Compound; System; Method; e²qQ/h of ²⁷Al [MHz]; net unpaired spin inside the atomic Voronoi polyhedron [electrons]
AlN (aluminium nitride); Hf_Al–Ca_Al center, charge -1, spin 1/2, about C1 symmetry, nucleus: Al with 4 N at 1.84 to 1.93 Å, 3.07 Å from the atom with the most spin; PBEsol on HSE06 geometries; -3.66; 0.101